Calculated properties

crystal	space group	theory	spectral extent of optical hyperbolicity [eV]	mean imaginary part of the interband dielectric function from 800 to 2500 nm
Pt2Cu2Ge	R-3m, No. 166	r2SCAN meta-GGA	0.00	27
YPdPt2Ga2	P-3m1, No. 164	r2SCAN meta-GGA	0.00	38
CuAg2In4	C2/m, No. 12	r2SCAN meta-GGA	0.00	56
Ca3Ag8Sn	R3m	r2SCAN meta-GGA	0.00	57
Mg8GaAl2	Immm, No. 71	r2SCAN meta-GGA	0.00	48
In10GaSn4	I4/m, No. 87	r2SCAN meta-GGA	0.00	74
Au5Ga2Sn2	C2/m, No. 12	r2SCAN meta-GGA	0.00	58
Mg3NiGa3	C2/m, No. 12	r2SCAN meta-GGA	0.00	33
Ca2PdSi	Amm2, No. 38	r2SCAN meta-GGA	0.22	10
Zn6Ga2Al	C2/m, No. 12	r2SCAN meta-GGA	0.00	73
CaZrPd2	P4/mmm	r2SCAN meta-GGA	0.00	29
Ca2Pd2Zn15	R-3m, No. 166	r2SCAN meta-GGA	0.00	70
Ba3Pd4In2	C2/m, No. 12	r2SCAN meta-GGA	0.00	32
SrCu5Al7	Imm2, No. 44	r2SCAN meta-GGA	0.00	40
GaAl	I41/amd, No. 141	r2SCAN meta-GGA	0.00	63
Rh4AuIn5	P4/mmm, No. 123	r2SCAN meta-GGA	0.00	28